DFT results

Task: estimate the GGA-PBEsol result for the (110) surface plane of B1 cadmium oxide (film 5.0 angstroms in thickness).
Answer: density of states within about 0.2 eV of the Fermi level 0.353 states/eV per atom

Q: What does GGA-PBE give for a (100)-oriented slab of AgCu₂Sn (around 9 Å in thickness, indices relative to the ordered structure's axes, outermost Sn exchanged for In)?
A: The density of states within about 0.2 eV of the Fermi level is 0.395 states/eV per atom.

Task: estimate the GGA-PBEsol result for epsilon-Cu₃Sn [#59].
Answer: density of states within about 0.2 eV of the Fermi level 0.269 states/eV per atom

Q: What does GGA-PBE give for the (11-20) surface plane of α-bismuth (film 13.7 angstroms in thickness)?
A: The density of states within about 0.2 eV of the Fermi level is 0.282 states/eV per atom.

Task: estimate the LDA result for the (001) surface plane of TiIrSi₂ [#11] (film 18.1 angstroms in thickness).
Answer: density of states within about 0.2 eV of the Fermi level 0.544 states/eV per atom

Q: What does GGA-PBE give for HfZrN₂ [#141]?
A: The density of states within about 0.2 eV of the Fermi level is 0.311 states/eV per atom.

Q: What does r²SCAN give for the (11-20) surface plane of CoFe [#187] (film 7.5 angstroms in thickness)?
A: The density of states within about 0.2 eV of the Fermi level is 0.591 states/eV per atom and the largest spin moment on one atom is 3.160 μB.

Task: estimate the rev-vdW-DF2 result for the (001) surface of PdNiSi2 [P21/m] (17.5 Å film) (remark: doubtful: the k-mesh, or the interpolation on it, may be too coarse).
Answer: density of states within about 0.2 eV of the Fermi level 0.368 states/eV per atom

Q: What does LDA give for InAlAsSb [#160]?
A: The density of states within about 0.2 eV of the Fermi level is 0.442 states/eV per atom.

Task: estimate the GGA-PBEsol result for CrHf₂CN₂ [#156] (remark: doubtful).
Answer: density of states within about 0.2 eV of the Fermi level 0.151 states/eV per atom and spin polarisation near the Fermi level -64.06 %

Task: estimate the LDA result for the (001) surface of LaCoAl4 [Pmma] (20.8 Å film).
Answer: density of states within about 0.2 eV of the Fermi level 0.342 states/eV per atom

Task: estimate the r²SCAN result for HfTiGe₂Si₂ [#5].
Answer: density of states within about 0.2 eV of the Fermi level 0.327 states/eV per atom